DFT results

r²SCAN predicts that Ti3Co20B6 (space group No. 225) has a maximum atomic magnetic moment μ_max of 1.52 Bohr magnetons, a J_s of 0.96 T, an unsigned degree of spin polarisation at E_F of 24 % and an E(lowest non-FM order) − E(FM) of 62 meV per magnetic atom. In the lab, Ti3Co20B6 (phase not stated) shows a saturation moment per atom of 0.469 μB (4.2 K, at 1.8 T). r2SCAN+rVV10 predicts that Mg2CdS3 (space group No. 9) has a shear elastic modulus of 19 GPa and an elastic modulus (E) of 52 GPa. r²SCAN gives TiIr7N16 (space group No. 1) a volume per atom of 9.2 Å^3/atom. r2SCAN+rVV10 predicts that Ca3InSn3 (space group No. 12) has a magnetic moment of 0.00 μ_B/atom.